Within r2SCAN, Ni5Te (P-62m) is found to have a relative change in magnetic moment per unit volumetric strain, (dM/M)/(dV/V) of 5.28 and an incompressibility K of 179 GPa.

Within r²SCAN+U, triclinic SrFe(PO$_{4}$)$_{2}$ (No. 2) is found to have a magnetic moment per atom of 0.00 μB per atom.

MnPt9In2 (P4/mmm) was studied in r2SCAN, where its mean Bader basin volume V$_{Bader}$ of Mn equals 9.6 Å3, its mean Bader basin volume V$_{Bader}$ of Pt equals 17.1 Å3 and its mean Bader basin volume V$_{Bader}$ of In equals 12.7 Å3.

monoclinic SnSiS$_{3}$ (No. 14) was studied in r²SCAN+rVV10 shifted to the HSE06 gap, where its theoretical absorption edge offset above E$_{g}$ equals 0.11 eV, its lowest photon energy with direct absorption coefficient α$_{dir}$ ≥ 10 μm⁻¹ equals 3.27 eV, its α at 589 nm (direct transitions only) equals 0.00 per μm and its theoretical maximum power conversion efficiency of a 0.5 μm thick solar cell from direct absorption equals 10.5 %.

monoclinic Hf$_{2}$Mn$_{4}$Al$_{3}$C$_{3}$ (hafnium manganese aluminum carbide) (No. 15) was studied in r2SCAN, where its Hf 5d PDOS at E$_{F}$ (states/eV/Hf atom) equals 0.50, its Mn 3d PDOS at E$_{F}$ (states/eV/Mn atom) equals 0.65, its Al 3p PDOS at E$_{F}$ (states/eV/Al atom) equals 0.15 and its C 2p PDOS at E$_{F}$ (states/eV/C atom) equals 0.12.

Within r2SCAN, tetragonal YAgOTe (No. 129) is found to have an O quadrupolar coupling magnitude of 0.034 MHz, a highest O NQR frequency of 0.010 MHz, a Te-site V$_{zz}$ of 25.4 ×10²¹ V/m² and an EFG asymmetry parameter η at the Te site of 0.00.

Within r2SCAN, hexagonal Y$_{3}$RhIr$_{2}$In$_{3}$ intermetallic (No. 189) is found to have a mean Bader basin volume V$_{Bader}$ of Y of 15.2 Å3, a mean Bader basin volume V$_{Bader}$ of Rh of 22.9 Å3, a mean Bader basin volume V$_{Bader}$ of Ir of 29.1 Å3 and a mean Bader basin volume V$_{Bader}$ of In of 21.2 Å3.

Within r2SCAN, orthorhombic PbB$_{2}$S$_{4}$ (No. 66) is found to have a Pb-site V$_{zz}$ of 10.8 ×10²¹ V/m², an EFG asymmetry parameter η at the Pb site of 0.22, a B-site V$_{zz}$ of -0.076 ×10²¹ V/m², an EFG asymmetry parameter η at the B site of 0.31, a B quadrupolar coupling magnitude of 0.074 MHz and a highest B NQR frequency of 0.038 MHz.